{"compound": "Nb2VO6", "space_group": "P42/mnm", "system": "neutral Nb vacancy, 36-atom cell, from the pure elements", "method": "hybrid DFT (HSE06)", "remark": "not the ground state; doubtful: it includes the strain energy of another functional's geometry", "E_f [eV]": 4.55}
{"compound": "Pd₄NiAl₅", "space_group": "P4/mmm", "method": "DFT (PBEsol)", "E_form [eV atom⁻¹]": -0.85}
{"compound": "La₂GeMoO₈", "space_group": "I-4", "system": "neutral Mo monovacancy, supercell size: 48 atoms", "method": "AM05", "cell spin magnetic moment [Bohr magnetons]": 5.998, "largest local magnetic moment (spin contribution) [Bohr magnetons]": 0.827}
{"compound": "Ti₃AuC", "space_group": "Pm-3m", "system": "substitutional Hf impurity at the Ti site, 1 in every 21 substituted", "method": "DFT (PBEsol)", "substitution energy [eV]": 0.22}
{"compound": "ThIrSi₃", "space_group": "I4mm", "system": "neutral Th monovacancy, supercell size: 25 atoms, reference: pure elements", "method": "hybrid DFT (HSE06)", "remark": "doubtful: it includes the strain energy of another functional's geometry", "E_f [eV]": 4.09}
{"compound": "MgIn₂Ru₃Co₆C₃", "space_group": "C2/m", "method": "DFT (PBEsol)", "density of states within about 0.4 eV of the Fermi energy [states/eV per atom]": 0.903, "spin polarization around the Fermi energy [%]": -28.88, "highest zone-center phonon frequency of the computed cell [cm-1]": 765.4, "largest local magnetic moment (spin contribution) [Bohr magnetons]": 0.608, "ΔE_mix vs. P4/mmm MgRuCo₂C and P4/mmm InRuCo₂C [meV/atom]": -5.838}
{"compound": "Mg₃Pd₂Ag₃", "space_group": "P-62m", "system": "(10-10)-oriented surface, 18.8 Å thick", "method": "hybrid DFT (HSE06)", "work function Φ [eV]": 3.96}
{"compound": "Tc₂P₃", "space_group": "C2/m", "system": "(100)-oriented surface, 15.3 Å thick", "method": "hybrid DFT (HSE06)", "calculated bandgap energy [eV]": 0.00}
{"compound": "Cd5HgSe4Te2", "space_group": "P3m1", "system": "neutral O interstitial, 36-atom cell, from the pure elements", "method": "MACE-MPA-0 (machine-learned potential)", "E_f [eV]": -0.33}
{"compound": "MnNi₂", "space_group": "I4₁/amd", "system": "(001)-oriented surface, 5.4 Å thick", "method": "MACE-MPA-0 (machine-learned potential)", "surface energy γ [J/m2]": 1.88}
{"compound": "ordered W₀.₅Mo₀.₅", "space_group": "Fd-3m", "system": "(111)-oriented surface, 3.6 Å thick", "method": "PBEsol+DMFT", "largest long-lived d-shell local moment in the paramagnetic state [Bohr magnetons]": 0.333, "largest instantaneous d-shell moment m_inst [Bohr magnetons]": 1.776, "mass enhancement factor": 1.168}
{"compound": "wolframite-type GaTaO₄", "system": "(001)-oriented surface, 9.9 Å thick", "method": "hybrid DFT (HSE06)", "average distance from each atom to its closest neighbor [angstrom]": 1.889, "height difference between the highest and lowest nuclei in the film [angstrom]": 9.087, "minimum distance between any two atoms [angstrom]": 1.821}